vdW-DF-cx gives VFe in Pm-3m a Debye temperature Θ_D from the average sound velocity of 439.6 K.